When the Au_C defect in 4H-SiC (4H phase, 1×10²⁰ cm⁻³ defects on C h sites, charge state +1, without free-carrier scattering) is calculated with PBEsol (partly with r2SCAN force constants) + T-matrix and Boltzmann transport (remark: the same calculation in r2SCAN missed its lab check on dopants that give free carriers; from a small supercell, whose images affect the defect strongly), the mean phonon-defect scattering rate from the mass change alone (2 THz) is 6.3 ns⁻¹, the mean phonon-defect scattering rate from the mass change alone (3 THz) is 100 ns⁻¹, the mean phonon-defect scattering rate from the mass change alone (4 THz) is 820 ns⁻¹, the mean phonon-defect scattering rate from the mass change alone (6 THz) is 100 ns⁻¹, the mean phonon-defect scattering rate from the mass change alone (8 THz) is 60 ns⁻¹ and the mean phonon-defect scattering rate from the mass change alone (12 THz) is 89 ns⁻¹.
We ran PBEsol (partly with r2SCAN force constants) + T-matrix and Boltzmann transport on Se on O's site in ZnInGaO4 [R3m] (ordered model, (1 Ga + 3 Zn)-coordinated O site, neutral, 1e20 defects/cm³) (remark: the same calculation in r2SCAN missed its lab check; the real, disordered material conducts heat much less well) and found that its mean phonon-defect scattering rate from the mass change alone (0.5 THz) is 0.0052 ns⁻¹, its mean phonon-defect scattering rate from the mass change alone (1 THz) is 0.091 ns⁻¹, its mean phonon-defect scattering rate from the mass change alone (1.5 THz) is 0.53 ns⁻¹, its mean phonon-defect scattering rate from the mass change alone (2 THz) is 2.7 ns⁻¹, its mean phonon-defect scattering rate from the mass change alone (3 THz) is 20 ns⁻¹ and its mean phonon-defect scattering rate from the mass change alone (4 THz) is 22 ns⁻¹.
When the Ru_Ga defect in GaN (1×10²⁰ cm⁻³ of defects in the +1 charge state, neglecting phonon-carrier scattering) is calculated with r2SCAN + T-matrix and Boltzmann transport (remark: this method missed its lab check on dopants that give free carriers), the mean phonon-defect scattering rate from the mass change alone (1 THz) is 0.0095 ns⁻¹, the mean phonon-defect scattering rate from the mass change alone (1.5 THz) is 0.053 ns⁻¹, the mean phonon-defect scattering rate from the mass change alone (2 THz) is 0.19 ns⁻¹, the mean phonon-defect scattering rate from the mass change alone (3 THz) is 1.5 ns⁻¹, the mean phonon-defect scattering rate from the mass change alone (4 THz) is 13 ns⁻¹ and the mean phonon-defect scattering rate from the mass change alone (6 THz) is 13 ns⁻¹.
When the Sn_As defect in cubic BAs (1×10²⁰ cm⁻³ of defects in the -1 charge state, neglecting phonon-carrier scattering) is calculated with PBEsol (partly with r2SCAN force constants) + T-matrix and Boltzmann transport (remark: the same calculation in r2SCAN missed its lab check on dopants that give free carriers), the mean phonon-defect scattering rate from the mass change alone (1.5 THz) is 0.099 ns⁻¹, the mean phonon-defect scattering rate from the mass change alone (2 THz) is 0.37 ns⁻¹, the mean phonon-defect scattering rate from the mass change alone (3 THz) is 3.6 ns⁻¹, the mean phonon-defect scattering rate from the mass change alone (4 THz) is 31 ns⁻¹, the mean phonon-defect scattering rate from the mass change alone (6 THz) is 22 ns⁻¹ and the mean phonon-defect scattering rate from the mass change alone (8 THz) is 26 ns⁻¹.
When the H_P defect in zinc-blende AlP [F-43m, cubic] (1E20 defects/cm3 of charge +2, H relaxes away from the ideal site, phonon scattering by carriers not included) is calculated with PBEsol (partly with r2SCAN force constants) + T-matrix and Boltzmann transport (remark: the same calculation in r2SCAN missed its lab check on dopants that give free carriers), the mean phonon-defect scattering rate from the mass change alone (1 THz) is 0.048 ns⁻¹, the mean phonon-defect scattering rate from the mass change alone (1.5 THz) is 0.25 ns⁻¹, the mean phonon-defect scattering rate from the mass change alone (2 THz) is 0.83 ns⁻¹, the mean phonon-defect scattering rate from the mass change alone (3 THz) is 5.8 ns⁻¹, the mean phonon-defect scattering rate from the mass change alone (4 THz) is 23 ns⁻¹ and the mean phonon-defect scattering rate from the mass change alone (6 THz) is 86 ns⁻¹.
When the F_O defect in rutile SnO2 (1×10²⁰ cm⁻³ of defects in the +1 charge state, neglecting phonon-carrier scattering) is calculated with HSE06 (partly with r2SCAN force constants) + T-matrix and Boltzmann transport (remark: the same calculation in r2SCAN missed its lab check on dopants that give free carriers), the mean phonon-defect scattering rate from the mass change alone (1.5 THz) is 0.00044 ns⁻¹, the mean phonon-defect scattering rate from the mass change alone (2 THz) is 0.0013 ns⁻¹, the mean phonon-defect scattering rate from the mass change alone (3 THz) is 0.0054 ns⁻¹, the mean phonon-defect scattering rate from the mass change alone (4 THz) is 0.023 ns⁻¹, the mean phonon-defect scattering rate from the mass change alone (6 THz) is 0.61 ns⁻¹ and the mean phonon-defect scattering rate from the mass change alone (8 THz) is 5.6 ns⁻¹.
We ran PBEsol (partly with r2SCAN force constants) + T-matrix and Boltzmann transport on the Sc_In defect in InAs (charge q = 0, n_def = 1×10²⁰ cm⁻³) (remark: the same calculation in r2SCAN missed its lab check; the host's gap nearly or wholly closes in this functional) and found that its mean phonon-defect scattering rate from the mass change alone (0.5 THz) is 0.027 ns⁻¹, its mean phonon-defect scattering rate from the mass change alone (1 THz) is 0.68 ns⁻¹, its mean phonon-defect scattering rate from the mass change alone (1.5 THz) is 11 ns⁻¹ and its mean phonon-defect scattering rate from the mass change alone (2 THz) is 26 ns⁻¹.
We ran r2SCAN + T-matrix and Boltzmann transport on Mo on Al's site in wurtzite AlN [P63mc] (charge +3, no free-carrier scattering, 1e20 defects/cm³) (remark: this method missed its lab check on dopants that give free carriers) and found that its mean phonon-defect scattering rate from the mass change alone (2 THz) is 0.95 ns⁻¹, its mean phonon-defect scattering rate from the mass change alone (3 THz) is 7.3 ns⁻¹, its mean phonon-defect scattering rate from the mass change alone (4 THz) is 49 ns⁻¹, its mean phonon-defect scattering rate from the mass change alone (6 THz) is 190 ns⁻¹, its mean phonon-defect scattering rate from the mass change alone (8 THz) is 59 ns⁻¹ and its mean phonon-defect scattering rate from the mass change alone (12 THz) is 64 ns⁻¹.
We ran HSE06 (partly with r2SCAN force constants) + T-matrix and Boltzmann transport on K on In's site in bixbyite In2O3 [Ia-3] (S6-symmetric In site, charge -2, no free-carrier scattering, 1e20 defects/cm³) (remark: the same calculation in r2SCAN missed its lab check on dopants that give free carriers) and found that its mean phonon-defect scattering rate from the mass change alone (0.5 THz) is 0.0062 ns⁻¹, its mean phonon-defect scattering rate from the mass change alone (1 THz) is 0.094 ns⁻¹, its mean phonon-defect scattering rate from the mass change alone (1.5 THz) is 0.46 ns⁻¹, its mean phonon-defect scattering rate from the mass change alone (2 THz) is 1.5 ns⁻¹, its mean phonon-defect scattering rate from the mass change alone (3 THz) is 13 ns⁻¹ and its mean phonon-defect scattering rate from the mass change alone (4 THz) is 25 ns⁻¹.
We ran HSE06 (partly with r2SCAN force constants) + T-matrix and Boltzmann transport on the Li_Ga defect in beta-Ga2O3 (q = -2 defects at 1x10^20 cm^-3 on fourfold (tetrahedral) Ga sites, ignoring scattering from mobile carriers) (remark: the same calculation in r2SCAN missed its lab check on dopants that give free carriers; the change in the bonds probably reaches beyond the atoms calculated) and found that its mean phonon-defect scattering rate from the mass change alone (1.5 THz) is 0.29 ns⁻¹, its mean phonon-defect scattering rate from the mass change alone (2 THz) is 1.0 ns⁻¹, its mean phonon-defect scattering rate from the mass change alone (3 THz) is 3.9 ns⁻¹, its mean phonon-defect scattering rate from the mass change alone (4 THz) is 15 ns⁻¹ and its mean phonon-defect scattering rate from the mass change alone (6 THz) is 50 ns⁻¹.
When the Sr_Al defect in sapphire (Al2O3) (1E20 defects/cm3 of charge -1, Sr relaxes away from the ideal site, phonon scattering by carriers not included) is calculated with PBEsol (partly with r2SCAN force constants) + T-matrix and Boltzmann transport (remark: the same calculation in r2SCAN missed its lab check on dopants that give free carriers), the mean phonon-defect scattering rate from the mass change alone (2 THz) is 0.51 ns⁻¹, the mean phonon-defect scattering rate from the mass change alone (3 THz) is 3.8 ns⁻¹, the mean phonon-defect scattering rate from the mass change alone (4 THz) is 24 ns⁻¹, the mean phonon-defect scattering rate from the mass change alone (6 THz) is 170 ns⁻¹, the mean phonon-defect scattering rate from the mass change alone (8 THz) is 76 ns⁻¹ and the mean phonon-defect scattering rate from the mass change alone (12 THz) is 37 ns⁻¹.
When the Ge_Mg defect in MgO (1×10²⁰ cm⁻³ of defects in the +2 charge state, neglecting phonon-carrier scattering) is calculated with r2SCAN + T-matrix and Boltzmann transport (remark: this method missed its lab check on dopants that give free carriers), the mean phonon-defect scattering rate from the mass change alone (2 THz) is 0.45 ns⁻¹, the mean phonon-defect scattering rate from the mass change alone (3 THz) is 3.5 ns⁻¹, the mean phonon-defect scattering rate from the mass change alone (4 THz) is 24 ns⁻¹, the mean phonon-defect scattering rate from the mass change alone (6 THz) is 170 ns⁻¹, the mean phonon-defect scattering rate from the mass change alone (8 THz) is 35 ns⁻¹ and the mean phonon-defect scattering rate from the mass change alone (12 THz) is 19 ns⁻¹.
When the H_N defect in beta-Si3N4 (1 × 10²⁰ cm⁻³ defects of charge +2 at the N(2c) site on the C3 axis, excluding scattering by free carriers) is calculated with r2SCAN + T-matrix and Boltzmann transport (remark: this method missed its lab check on dopants that give free carriers; this method makes the pure crystal's conductivity far too high; rough, as a distortion around the defect is nearly unstable), the mean phonon-defect scattering rate from the mass change alone (2 THz) is 0.026 ns⁻¹, the mean phonon-defect scattering rate from the mass change alone (3 THz) is 0.17 ns⁻¹, the mean phonon-defect scattering rate from the mass change alone (4 THz) is 0.33 ns⁻¹, the mean phonon-defect scattering rate from the mass change alone (6 THz) is 2.1 ns⁻¹, the mean phonon-defect scattering rate from the mass change alone (8 THz) is 9.1 ns⁻¹ and the mean phonon-defect scattering rate from the mass change alone (12 THz) is 16 ns⁻¹.
When W on C's site in C [Fd-3m] (neutral, 2 unpaired electrons, 1e20 defects/cm³) is calculated with HSE06 (partly with r2SCAN force constants) + T-matrix and Boltzmann transport (remark: the same calculation in r2SCAN missed its lab check; leaves out scattering by the defect's spin or reorientation; from a small supercell, whose images affect the defect strongly), the mean phonon-defect scattering rate from the mass change alone (4 THz) is 24 ns⁻¹, the mean phonon-defect scattering rate from the mass change alone (6 THz) is 1300 ns⁻¹, the mean phonon-defect scattering rate from the mass change alone (8 THz) is 270 ns⁻¹, the mean phonon-defect scattering rate from the mass change alone (12 THz) is 78 ns⁻¹, the mean phonon-defect scattering rate from the mass change alone (16 THz) is 55 ns⁻¹ and the mean phonon-defect scattering rate from the mass change alone (24 THz) is 75 ns⁻¹.
When the Re_Si defect in Si (1×10²⁰ cm⁻³ of defects in the -1 charge state, neglecting phonon-carrier scattering) is calculated with PBEsol (partly with r2SCAN force constants) + T-matrix and Boltzmann transport (remark: the same calculation in r2SCAN missed its lab check on dopants that give free carriers; from a small supercell, whose images affect the defect strongly), the mean phonon-defect scattering rate from the mass change alone (1 THz) is 1.5 ns⁻¹, the mean phonon-defect scattering rate from the mass change alone (1.5 THz) is 15 ns⁻¹, the mean phonon-defect scattering rate from the mass change alone (2 THz) is 270 ns⁻¹, the mean phonon-defect scattering rate from the mass change alone (3 THz) is 79 ns⁻¹, the mean phonon-defect scattering rate from the mass change alone (4 THz) is 50 ns⁻¹ and the mean phonon-defect scattering rate from the mass change alone (6 THz) is 59 ns⁻¹.
We ran r2SCAN + T-matrix and Boltzmann transport on the F_P defect in GaP (zero net charge, vacancy-interstitial-type complex with fluorine off-center, concentration 1x10^20 cm^-3) (remark: this method missed its lab check) and found that its mean phonon-defect scattering rate from the mass change alone (0.5 THz) is 0.00027 ns⁻¹, its mean phonon-defect scattering rate from the mass change alone (1 THz) is 0.0045 ns⁻¹, its mean phonon-defect scattering rate from the mass change alone (1.5 THz) is 0.025 ns⁻¹, its mean phonon-defect scattering rate from the mass change alone (2 THz) is 0.099 ns⁻¹ and its mean phonon-defect scattering rate from the mass change alone (3 THz) is 0.95 ns⁻¹.
When the Zn_Ga defect in GaAs (1×10²⁰ cm⁻³ of defects in the -1 charge state, neglecting phonon-carrier scattering) is calculated with r2SCAN + T-matrix and Boltzmann transport (remark: this method missed its lab check on dopants that give free carriers; the change in the bonds probably reaches beyond the atoms calculated), the mean phonon-defect scattering rate from the mass change alone (0.5 THz) is 4.3e-05 ns⁻¹, the mean phonon-defect scattering rate from the mass change alone (1 THz) is 0.00084 ns⁻¹, the mean phonon-defect scattering rate from the mass change alone (1.5 THz) is 0.0066 ns⁻¹, the mean phonon-defect scattering rate from the mass change alone (2 THz) is 0.054 ns⁻¹, the mean phonon-defect scattering rate from the mass change alone (3 THz) is 0.18 ns⁻¹ and the mean phonon-defect scattering rate from the mass change alone (4 THz) is 0.029 ns⁻¹.
We ran r2SCAN + T-matrix and Boltzmann transport on the Cr_Si defect in zinc-blende GeSi (ordered structure, neutral charge state, 2 unpaired electrons, defect concentration 1×10²⁰ cm⁻³) (remark: this method missed its lab check; leaves out scattering by the defect's spin or reorientation; the real, disordered material conducts heat much less well) and found that its mean phonon-defect scattering rate from the mass change alone (0.5 THz) is 0.0011 ns⁻¹, its mean phonon-defect scattering rate from the mass change alone (1 THz) is 0.019 ns⁻¹, its mean phonon-defect scattering rate from the mass change alone (1.5 THz) is 0.11 ns⁻¹, its mean phonon-defect scattering rate from the mass change alone (2 THz) is 0.53 ns⁻¹, its mean phonon-defect scattering rate from the mass change alone (3 THz) is 6.4 ns⁻¹ and its mean phonon-defect scattering rate from the mass change alone (4 THz) is 4.2 ns⁻¹.
We ran r2SCAN + T-matrix and Boltzmann transport on the H_N defect in cubic BN (defect charge +1, spin moment 1 μB, 1×10²⁰ defects per cm³, phonon-electron scattering not included) (remark: this method missed its lab check on dopants that give free carriers; leaves out scattering by the defect's spin or reorientation) and found that its mean phonon-defect scattering rate from the mass change alone (3 THz) is 0.023 ns⁻¹, its mean phonon-defect scattering rate from the mass change alone (4 THz) is 0.071 ns⁻¹, its mean phonon-defect scattering rate from the mass change alone (6 THz) is 0.34 ns⁻¹, its mean phonon-defect scattering rate from the mass change alone (8 THz) is 1.0 ns⁻¹, its mean phonon-defect scattering rate from the mass change alone (12 THz) is 4.6 ns⁻¹ and its mean phonon-defect scattering rate from the mass change alone (16 THz) is 16 ns⁻¹.
We ran PBEsol (partly with r2SCAN force constants) + T-matrix and Boltzmann transport on the As_O defect in ZnO (1×10²⁰ cm⁻³ of defects in the -1 charge state, neglecting phonon-carrier scattering) (remark: the same calculation in r2SCAN missed its lab check on dopants that give free carriers) and found that its mean phonon-defect scattering rate from the mass change alone (1.5 THz) is 0.92 ns⁻¹, its mean phonon-defect scattering rate from the mass change alone (2 THz) is 3.8 ns⁻¹, its mean phonon-defect scattering rate from the mass change alone (3 THz) is 13 ns⁻¹ and its mean phonon-defect scattering rate from the mass change alone (4 THz) is 7.5 ns⁻¹.